DFT results

| formula | system | method | remark | result |
|---|---|---|---|---|
| Al-doped Cu(111) (one substitutional Al in the topmost layer) | - | BEEF-vdW on rescaled rev-vdW-DF2 geometries | the same calculation in rev-vdW-DF2 missed its lab check on pure metals | substitution energy of Al for Cu relative to bulk Al and bulk Cu -0.62 eV; ΔE$_{seg}$ (this site minus the equivalent site at 4.1 Å depth) 0.05 eV |
| one molybdenum atom incorporated in delta-phase Ni$_2$Si at the silicon lattice site 0.6 Å below the (100) surface terminated by nickel | unit cell with b < a < c | rev-vdW-DF2 | this method missed its lab check on pure metals; the clean slab may be magnetic | substitution energy of Mo for Si relative to bulk Mo and bulk Si 2.51 eV |
| substitutional Sb at a site 2.2 Å below the Nb(110) surface | - | rev-vdW-DF2 | this method missed its lab check on pure metals | substitutional impurity formation energy (μ_Sb set by gaseous SbH$_3$ minus 3/2 H$_2$, μ_Nb by bulk solid Nb) -1.78 eV; ΔE$_{seg}$ (this site minus the equivalent site at 4.6 Å depth) 0.52 eV |
| single C_Si defect in the first atomic layer of Ni/Si-terminated NiSi(111) | c > a > b cell setting, C does not stay on the site when relaxed | RPBE on rescaled rev-vdW-DF2 geometries | the same calculation in rev-vdW-DF2 missed its lab check on pure metals | ΔE$_f$(C_Si) vs. CH$_4$(g) − 2 H$_2$(g) and solid Si 3.54 eV; ΔE$_{seg}$ (this site minus the equivalent site at 4.9 Å depth) -1.09 eV |
| one hafnium atom incorporated on the nickel sublattice of NiSi$_2$ at 3.8 Å below the silicon-terminated (111) face | - | BEEF-vdW on rescaled rev-vdW-DF2 geometries | the same calculation in rev-vdW-DF2 missed its lab check on pure metals; a whole plane shifted sideways, so it may depend on the slab's size; metastable, as a structure with a displaced host atom lies lower | substitution energy of Hf for Ni relative to solid Hf and ferromagnetic bulk Ni 2.48 eV |
| C_Si in the topmost plane of tetragonal WSi$_2$(112) (Si termination) | off-site relaxation of C | RPBE on rescaled rev-vdW-DF2 geometries | the same calculation in rev-vdW-DF2 missed its lab check on pure metals | ΔE$_f$(C_Si) vs. CH$_4$(g) − 2 H$_2$(g) and solid Si 3.16 eV; ΔE$_{seg}$ (this site minus the equivalent site at 4.4 Å depth) -1.68 eV |
| B in place of one Al atom 5.5 Å below the Al-terminated γ-TiAl(110) surface | indices of the four-atom cell | r2SCAN+rVV10 on rescaled rev-vdW-DF2 geometries | the same calculation in rev-vdW-DF2 missed its lab check on pure metals; the slab may have a lower magnetic state | substitutional impurity formation energy (μ_B set by gaseous BH$_3$ minus 3/2 H$_2$, μ_Al by bulk solid Al) 0.69 eV |
| Al-terminated RuAl(100) surface with one Al atom at 5.8 Å depth replaced by W | - | BEEF-vdW on rescaled rev-vdW-DF2 geometries | the same calculation in rev-vdW-DF2 missed its lab check on pure metals | substitution energy of W for Al relative to bulk W and bulk Al 0.38 eV |
| Cl substituting for one Rh atom at a depth of 4.3 Å in Al/Rh-terminated RhAl(110) | - | RPBE on rescaled rev-vdW-DF2 geometries | the same calculation in rev-vdW-DF2 missed its lab check on pure metals | substitution energy ΔE$_{sub}$ (Cl source: HCl gas minus 0.5 H$_2$, Rh sink: solid Rh) 5.85 eV |
| Al in place of one Mo atom 4.6 Å below the Si-terminated hexagonal MoSi2(10-11) surface | - | rev-vdW-DF2 | this method missed its lab check on pure metals | substitution energy of Al for Mo relative to bulk Al and bulk Mo 2.88 eV |
| Ag_Al defect in the first atomic plane of the Al-terminated (001) facet of θ-CuAl$_2$ | - | BEEF-vdW on rescaled rev-vdW-DF2 geometries | the same calculation in rev-vdW-DF2 missed its lab check on pure metals | substitution energy of Ag for Al relative to bulk Ag and bulk Al 0.08 eV; ΔE$_{seg}$ (this site minus the equivalent site at 4.7 Å depth) -0.40 eV |
| C substituting for one Si atom at a depth of 3.4 Å in Si/Ti-terminated TiSi(210) | axes b < c < a | BEEF-vdW on rescaled rev-vdW-DF2 geometries | the same calculation in rev-vdW-DF2 missed its lab check on pure metals | ΔE$_f$(C_Si) vs. CH$_4$(g) − 2 H$_2$(g) and solid Si 2.84 eV; ΔE$_{seg}$ (this site minus the equivalent site at 5.0 Å depth) -0.20 eV |
| one silicon atom replacing a host atom in the outermost atomic plane of the stepped (321) face of molybdenum | - | r2SCAN+rVV10 on rescaled rev-vdW-DF2 geometries | the same calculation in rev-vdW-DF2 missed its lab check on pure metals | substitution energy of Si for Mo relative to bulk Si and bulk Mo -2.08 eV; ΔE$_{seg}$ (this site minus the equivalent site at 4.0 Å depth) -1.68 eV |
| substitutional Al at a site 5.2 Å below the Rh(110) surface | - | BEEF-vdW on rescaled rev-vdW-DF2 geometries | the same calculation in rev-vdW-DF2 missed its lab check on pure metals; run without spin, though it may be magnetic | substitution energy of Al for Rh relative to bulk Al and bulk Rh -1.93 eV |
| single F-for-Ti substitution 4.7 Å under the terminating Si plane of C54 TiSi$_2$(111) | indexed with a < b < c, F off-site after relaxation | rev-vdW-DF2 | this method missed its lab check on pure metals; the clean surface is partly reconstructed | substitution energy ΔE$_{sub}$ (F source: HF gas minus 0.5 H$_2$, Ti sink: solid Ti) 4.31 eV |
| Pt on Ta's site in amorphous TaN | mean over sites | RPBE on r2SCAN geometries | not checked against measurements; a learned potential made the glass | energy of substitution with Pt and Ta chemical potentials taken from the bulk elements 2.46 eV |